Cs2PoCl6 (Fm-3m) / DFT-PBEsol / highest Γ-point phonon frequency of the simulation cell 281.2 1/cm / Poisson's ratio from the Hill-averaged bulk and shear moduli 0.265 / polycrystalline P-wave velocity 2.159 km/s / polycrystalline transverse sound velocity 1.222 km/s / Debye temperature (elastic) 126.8 K
2H-WTe2 / r2SCAN+rVV10 / highest Γ-point phonon frequency of the simulation cell 247.0 1/cm
B3Sb2P (Cmc21) / r2SCAN+D3(BJ) / highest Γ-point phonon frequency of the simulation cell 753.5 1/cm / mixing enthalpy with respect to P63mc BP and P63mc BSb 42.84 meV per atom
intermetallic TiCu3 (Pm-3m) / PET-OMat-S (machine-learned potential) / highest Γ-point phonon frequency of the simulation cell 231.3 1/cm
ordered Ga0.2In0.8As (Imm2) / DFT-r2SCAN / highest Γ-point phonon frequency of the simulation cell 244.7 1/cm
scandium niobium vanadium oxide (Sc2NbVO7) (Cm) / DFT-r2SCAN / highest Γ-point phonon frequency of the simulation cell 878.3 1/cm / largest atomic spin magnetic moment 1.459 Bohr magnetons
thallium bismuth oxide (TlBiO4) (Cmmm) / SevenNet-0 (machine-learned potential) (remark: doubtful: the cells may differ in a second way, such as a distortion that only some of them made, so their differences needn't come from the stated change) / highest Γ-point phonon frequency of the simulation cell 568.0 1/cm
Mg4AsSe2Cl (I4/mmm) / PBEsol+D3 / highest Γ-point phonon frequency of the simulation cell 273.3 1/cm
sodium manganese antimonide (NaMnSb) (P4/nmm), -0.5% axial strain in the [100] direction / DFT-PBEsol / highest Γ-point phonon frequency of the simulation cell 203.6 1/cm / largest atomic spin magnetic moment 3.889 Bohr magnetons / elastic strain energy 0.098 meV per atom / uniaxial stress (+ tensile, − compressive) -0.253 GPa [experiment: unstrained NaMnSb (PbFCl type, P4/nmm): ordered moment 4.08 μB (for Mn, extrapolated to 0 K)]
sodium mercury telluride (NaHgTe) (C2/m) / DFT-PBEsol / highest Γ-point phonon frequency of the simulation cell 194.2 1/cm
CsK3Au2BiSb (Pm) / r2SCAN+D4 / highest Γ-point phonon frequency of the simulation cell 170.9 1/cm
Cd4AsPAt2 (I-4) / DFT-HSE06 / highest Γ-point phonon frequency of the simulation cell 342.9 1/cm / mixing enthalpy with respect to I-42d Cd2PAt and I-42d Cd2AsAt 0.652 meV per atom